First-principles data

* ZrAuZn (Amm2): DFT-PBEsol volume 17.2 Å³/atom
* Al3 La2 Pt1 (No. 166): hybrid DFT (HSE06) volume 21.2 Å³/atom
* PdCu4Sb (F-43m), at 12 GPa: DFT (r2SCAN) density of states within about 0.2 eV of the Fermi energy 0.362 states/eV per atom
* Bi2 Cd2 Sr1 (No. 12), on the lattice of SrZn2Bi2: PET-MAD-S 1.6 (machine-learned potential) lowest optical-branch frequency at the BZ center (negative for an imaginary mode) 42.75 cm-1
* S3 Te1 V1 Zr1 (No. 156): rVV10 lowest optical-branch frequency at the BZ center (negative for an imaginary mode) 27.00 cm-1
* AgZnInSe3 (Cm): hybrid DFT (HSE06) calculated lowest direct band-gap energy E_dir 0.963 eV
* Cu4TiTe3S (Cm): hybrid DFT (HSE06) calculated band-gap energy 1.57 eV
* Cl2 I2 Pb1 Tl2 (No. 8): DFT-PBEsol average electronic part of the relative permittivity 5.058, static refractive index n(0) averaged over directions 2.249